DFT results

We ran RPBE//r2SCAN+rVV10 on the etch step (*Si)3Si• + NF3(g) → (*Si)3SiF + NF2(g) (the dangling bond taking F from NF3) on Si(111) with a single hydrogen atom chemisorbed on each first-layer silicon atom (in-plane cell area of 1.15 nm²) (remark: r2SCAN+rVV10 missed its lab check on barriers; semilocal DFT tends to lower or remove radicals' barriers) and found that its activation barrier (from the adsorbed state) is 0.02 eV, its transition-state energy (relative to the separated reactants) is 0.17 eV, its reverse barrier (from the adsorbed products) is 3.10 eV and its overall barrier (largest rise from any state to a later one, desorption included) is 0.17 eV.
We ran RPBE//r2SCAN+rVV10 on the reaction O-Hf(MeCp)2(OMe)* + O3 → O-Hf(MeCp)(OMe)(MeCpO3)* (oxidant's insertion; following O-H* + Hf(MeCp)2Me(OMe) → O-Hf(MeCp)2(OMe)* + CH4; the grafted Hf is bonded to one O of the surface) on alpha-cristobalite SiO$_{2}$ (101) surface, single silanol coverage 4.9 /nm² (surface supercell of 1.63 nm²) (remark: not checked against measurements; one determinant describes ozone poorly) and found that its activation barrier (from an intermediate) is 0.11 eV, its transition-state energy (relative to the separated reactants) is -0.09 eV, its reverse barrier is 0.25 eV and its overall barrier (largest rise from any state to a later one) is 0.24 eV.